Computed values

At the HSE06 level, C10H19N2O4P (space group P21) shows a calculated band gap E$_{g}$ of 6.39 eV. According to r2SCAN+rVV10, Rb$_{3}$Y$_{2}$PaTe$_{6}$ (space group C2/m, No. 12) has a Te 5s electron count per atom (filled states) of 1.7, a band center ε_5s − E$_{F}$ of occupied Te states of -11.78 eV, a Te 5p electron count per atom (filled states) of 4.8 and a band center ε_5p − E$_{F}$ of occupied Te states of -3.43 eV. According to r2SCAN, Ca4RuIn (space group C2/c) has a bare Drude plasma energy of 2.44 eV, a lowest of the three principal unscreened plasma energies of 1.45 eV, a lowest-energy plasmon of 9.55 eV, a negative of the ratio of the real to the imaginary part of the permittivity at 633 nm of 0.32, an opaque-surface solar absorptance α$_{sol}$ of 42 % and a luminous transmittance T$_{lum}$ for a 10 nm thin film of 35 %. According to r2SCAN, CaPd$_{3}$O$_{4}$ (space group Pm$\bar{3}$n, No. 223) has a rigidity modulus of 61.1 GPa, a Young's modulus of 165 GPa, a Poisson coefficient of 0.35, a mass density of 7.35 g/cm³, a modulus of hydrostatic compression of 184 GPa and an elastic anisotropy index Aᵁ of 0.27. At the r2SCAN level, SrCoGe$_{2}$ (space group R$\bar{3}$m, No. 166) shows a density of states at the Fermi energy of 0.56 per eV per atom. According to r2SCAN, GdYO2(OH)2 (space group Pm) has an electron DOS effective mass of 0.62 m0, an effective conduction band density of states (300 K) of 1.2e+19 cm^-3, an E(next same-spin CB) − E(lowest CB) of 0.38 eV, an effective mass of a hole (m*$_{h}$) of 1.9 m0, a hole DOS effective mass of 2.6 m0 and an effective density of states for holes at T = 300 K of 1e+20 cm^-3. According to r2SCAN + SOC, CsAu$_{2}$As (space group Cmcm, No. 63) has a valence-band spin-splitting energy of 0.00 meV, a spin-splitting parameter α of the valence band of 0.00 eV Å, a conduction-band spin splitting of 0.00 meV and a conduction-band spin-splitting coefficient α of 0.00 eV Å. At the r2SCAN level, KBa$_{3}$BiO$_{6}$ (space group R$\bar{3}$c, No. 167) shows a cell volume per atom of 18.1 Å^3/atom. At the HSE06 level, Fr$_{2}$RbHgF$_{6}$ (space group Fm$\bar{3}$m, No. 225) shows a largest absolute integrated magnetization in any Hg atomic sphere of 0.35 Bohr magnetons and a largest absolute integrated magnetization in any F atomic sphere of 0.19 Bohr magnetons. According to r2SCAN, In$_{8}$Bi (space group I4/mmm, No. 139) has an interband part of Im ε(ω) at a photon energy of 3 eV of 7.3 and an interband part of Im ε(ω) at a photon energy of 5 eV of 1.3. At the r2SCAN level, Ca$_{2}$Rh$_{2}$Sn (space group Immm, No. 71) shows an elastic constant C$_{44}$ of 20.4 GPa, an elastic constant C$_{55}$ of 34.4 GPa and an elastic constant C$_{66}$ of 38.8 GPa. At the r2SCAN level, LaNiRuSi2 (space group I-4m2) shows an average La Bader charge of 1.52 e, an average Ni Bader charge of -0.39 e, an average Ru Bader charge of -1.11 e and an average Si Bader charge of -0.01 e. According to r2SCAN+rVV10, CsK$_{2}$OI (space group P4/mmm, No. 123) has an effective mass of holes in the a–b plane of 22 m0 and a c-axis hole mass m$_{h}$,c of 0.36 m0. At the r2SCAN level, Zr$_{2}$NbRh$_{5}$ (space group Pbam, No. 55) shows an average Zr Bader charge of 1.72 e, an average Nb Bader charge of 1.38 e and an average Rh Bader charge of -0.96 e. At the r2SCAN+rVV10 level, boehmite (AlO(OH)) (space group Cmc2$_{1}$, No. 36) shows an electron m* (∥ a) of 0.44 m0, an electron effective mass m$_{e}$* along the b direction of 0.45 m0 and an electron effective mass along the c axis of 0.49 m0. At the HSE06 level, Ba$_{4}$Ga$_{2}$Te$_{2}$S$_{5}$ (space group P4/mbm, No. 127) shows a calculated E$_{g}$ (direct) of 2.94 eV, a calculated energy gap including spin-orbit interaction of 2.74 eV and a calculated minimum direct band gap with spin-orbit coupling of 2.74 eV.